DFT results

* RuRh4Al5 in No. 123: r²SCAN mean Bader charge (Ru) -2.37 e, mean Bader charge (Rh) -2.02 e, mean Bader charge (Al) 2.09 e
* Y3SbSe2 in P-3m1: r2SCAN+rVV10 mean Bader charge (Y) 1.70 e, mean Bader charge (Sb) -1.80 e, mean Bader charge (Se) -1.65 e
* Y6Pd5Zn in No. 65: r²SCAN mean Bader charge (Y) 1.63 e, mean Bader charge (Pd) -1.72 e, mean Bader charge (Zn) -1.14 e
* TlAl3(BO3)4 in No. 155: r²SCAN mean Bader charge (Tl) 1.72 e, mean Bader charge (Al) 2.61 e, mean Bader charge (B) 2.43 e, mean Bader charge (O) -1.61 e
* Ca2Ni4GaSn3 in P-4m2: r²SCAN mean Bader charge (Ca) 1.41 e, mean Bader charge (Ni) -0.59 e, mean Bader charge (Ga) -0.03 e, mean Bader charge (Sn) -0.15 e
* YRhBi2 in P4/nmm: r2SCAN+rVV10 mean Bader charge (Y) 1.67 e, mean Bader charge (Rh) -0.85 e, mean Bader charge (Bi) -0.41 e
* LaRuAl11 in C2/m: r²SCAN mean Bader charge (La) 1.28 e, mean Bader charge (Ru) -4.52 e, mean Bader charge (Al) 0.29 e
* Ce6PuCoSn2 in No. 225: r²SCAN mean Bader charge (Ce) 0.89 e, mean Bader charge (Pu) -0.85 e, mean Bader charge (Co) -1.38 e, mean Bader charge (Sn) -1.56 e
* Nb2F13 in No. 2: r2SCAN+rVV10 mean Bader charge (Nb) 3.12 e, mean Bader charge (F) -0.48 e
* LaCo2In in No. 51: r²SCAN mean Bader charge (La) 1.31 e, mean Bader charge (Co) -0.34 e, mean Bader charge (In) -0.62 e
* HfZr2N3 in No. 164: r²SCAN mean Bader charge (Hf) 2.12 e, mean Bader charge (Zr) 1.93 e, mean Bader charge (N) -1.99 e
* KBa2ReN4 in No. 4: r²SCAN mean Bader charge (K) 0.79 e, mean Bader charge (Ba) 1.46 e, mean Bader charge (Re) 2.17 e, mean Bader charge (N) -1.47 e
* CaFe2In3 in No. 63: r²SCAN mean Bader charge (Ca) 1.38 e, mean Bader charge (Fe) -0.16 e, mean Bader charge (In) -0.35 e
* Ca3Zn3Ga8 in No. 71: r²SCAN mean Bader charge (Ca) 1.34 e, mean Bader charge (Zn) -0.14 e, mean Bader charge (Ga) -0.45 e
* Pd6Pt3Ga in No. 11: r²SCAN mean Bader charge (Pd) -0.04 e, mean Bader charge (Pt) -0.17 e, mean Bader charge (Ga) 0.74 e
* CsLaHgI6 in No. 5: r2SCAN+rVV10 mean Bader charge (Cs) 0.85 e, mean Bader charge (La) 1.88 e, mean Bader charge (Hg) 0.49 e, mean Bader charge (I) -0.54 e
* Ni2RhSb6 in No. 162: r²SCAN mean Bader charge (Ni) -0.37 e, mean Bader charge (Rh) -0.57 e, mean Bader charge (Sb) 0.22 e
* Hf2Ta3Ru in No. 194: r²SCAN mean Bader charge (Hf) 1.29 e, mean Bader charge (Ta) -0.21 e, mean Bader charge (Ru) -1.96 e
* Tl2MoO4 (thallium(I) molybdate) in No. 5: r²SCAN mean Bader charge (Tl) 0.81 e, mean Bader charge (Mo) 2.66 e, mean Bader charge (O) -1.07 e
* ZrNb3Fe8 in No. 160: r²SCAN mean Bader charge (Zr) 1.43 e, mean Bader charge (Nb) 0.78 e, mean Bader charge (Fe) -0.47 e
* CaMgNi in No. 62: r²SCAN mean Bader charge (Ca) 1.26 e, mean Bader charge (Mg) 1.22 e, mean Bader charge (Ni) -2.48 e
* K4Mg3H10 in I4/mmm: r²SCAN mean Bader charge (K) 0.78 e, mean Bader charge (Mg) 1.65 e, mean Bader charge (H) -0.81 e
* Ag2Au3Zn2 in No. 12: r²SCAN mean Bader charge (Ag) 0.07 e, mean Bader charge (Au) -0.40 e, mean Bader charge (Zn) 0.53 e
* Mg14AgSn in No. 123: r²SCAN mean Bader charge (Mg) 0.54 e, mean Bader charge (Ag) -4.14 e, mean Bader charge (Sn) -3.41 e
* C11H14N2O in No. 15: r2SCAN+rVV10 mean Bader charge (C) 0.28 e, mean Bader charge (H) 0.06 e, mean Bader charge (O) -1.22 e, mean Bader charge (N) -1.34 e
* Sr2MgAu2 in No. 127: r²SCAN mean Bader charge (Sr) 1.34 e, mean Bader charge (Mg) 0.70 e, mean Bader charge (Au) -1.69 e
* Pd2AuSn4 in R-3m: r²SCAN mean Bader charge (Pd) -0.72 e, mean Bader charge (Au) -0.74 e, mean Bader charge (Sn) 0.54 e
* ScTiRu2 in No. 123: r²SCAN mean Bader charge (Sc) 1.48 e, mean Bader charge (Ti) 1.43 e, mean Bader charge (Ru) -1.45 e
* NiPt2Te6 in No. 12: r2SCAN+rVV10 mean Bader charge (Ni) 0.10 e, mean Bader charge (Pt) -0.43 e, mean Bader charge (Te) 0.13 e
* MgIrB4 in No. 55: r²SCAN mean Bader charge (Mg) 1.73 e, mean Bader charge (Ir) -0.41 e, mean Bader charge (B) -0.33 e
* Cs3As2F9 in No. 164: r²SCAN mean Bader charge (Cs) 0.94 e, mean Bader charge (As) 2.05 e, mean Bader charge (F) -0.77 e
* WTe2 (tungsten telluride) in No. 12: r2SCAN+rVV10 mean Bader charge (W) 0.68 e, mean Bader charge (Te) -0.34 e